r2SCAN meta-GGA gives SrAu3Sn2 in C2/m a CIE L* of 82, a color coordinate a* of 1, a CIE b* of 0.00 and a C* of 1.
r2SCAN meta-GGA predicts that Mg4NiAu2 in R-3m, no. 166 has a CIE L* of 83, a color coordinate a* of 5, a CIE b* of -3 and a C* of 6.
r2SCAN meta-GGA gives FePd3 in I4/mmm, no. 139 a CIE L* of 86, a color coordinate a* of -1, a CIE b* of 1 and a C* of 2.
r2SCAN meta-GGA gives CoNi8 in I4/mmm, no. 139 a CIE L* of 86, a color coordinate a* of 0.00, a CIE b* of -1 and a C* of 1.